## RbAgMoBr6 (C2/c)
r²SCAN+U+rVV10 results
formation energy: -0.91 eV/atom

## NbVCo (Amm2)
r2SCAN results
formation energy: -0.11 eV/atom

## KBaMnH6 (F-43m)
r2SCAN results
formation energy: -0.34 eV/atom

## BaFeCl4 (I4122)
r²SCAN+U+rVV10 results
formation energy: -2.00 eV/atom

## Pt7In3 (C2/m)
r2SCAN results
formation energy: -0.45 eV/atom

## RbSmCdCl6 (P-31c)
r²SCAN+rVV10 results
formation energy: -2.18 eV/atom

## ErRh2Ge2 (I4/mmm)
r2SCAN results
formation energy: -0.94 eV/atom

## Li2YInS4 (P2/m)
r2SCAN results
formation energy: -1.59 eV/atom

## Ba2RhAg (R3m)
r²SCAN+rVV10 results
formation energy: -0.15 eV/atom

## ScFe4Ge6 (Fmm2)
r2SCAN results
formation energy: -0.08 eV/atom

## H2PoCl6 (C2/c)
r²SCAN+rVV10 results
formation energy: -0.78 eV/atom

## Pr3Au6Sn5 (Pmmn)
r2SCAN results
formation energy: -0.66 eV/atom

## RbLiZrTe3 (P21/m)
r²SCAN+rVV10 results
formation energy: -1.18 eV/atom

## Sc2PdGa (Fm-3m)
r2SCAN results
formation energy: -0.78 eV/atom

## LaY2Si6 (P6/mmm)
r2SCAN results
formation energy: -0.58 eV/atom

## Mn2Fe4Al2C (P4/mmm)
r2SCAN results
formation energy: -0.14 eV/atom

## AgBiZnO4 (Imma)
r2SCAN results
formation energy: -0.90 eV/atom

## Sr5Au4Sn (P4/mmm)
r2SCAN results
formation energy: -0.75 eV/atom

## Hf2InN (R3m)
r2SCAN results
formation energy: -1.12 eV/atom

## V2Ru3Ir3 (P-6m2)
r2SCAN results
formation energy: -0.36 eV/atom

## Ti6RuRh5 (Immm)
r2SCAN results
formation energy: -0.78 eV/atom

## Ca3Mg7Cu4 (C2/m)
r2SCAN results
formation energy: -0.07 eV/atom

## LiMgGa4 (P-6m2)
r2SCAN results
formation energy: -0.23 eV/atom

## C14H8N2 (P21/c)
r²SCAN+rVV10 results
formation energy: 0.10 eV/atom

## C13H10ClI2N (C2/c)
r²SCAN+rVV10 results
formation energy: -0.07 eV/atom

## Nb3PdC (Cmcm)
r2SCAN results
formation energy: -0.40 eV/atom

## TaVMoIr (F-43m)
r2SCAN results
formation energy: -0.39 eV/atom

## Ce2UN3 (Immm)
r2SCAN results
formation energy: -1.65 eV/atom

## C16H18N2O3 (P21)
r²SCAN+rVV10 results
formation energy: -0.21 eV/atom

## KCuCdF6 (Imma)
r2SCAN results
formation energy: -2.29 eV/atom

## Ti2Co2Ni2GaAl (P-4m2)
r2SCAN results
formation energy: -0.58 eV/atom

## Rh6ZnGa5 (Cmmm)
r2SCAN results
formation energy: -0.73 eV/atom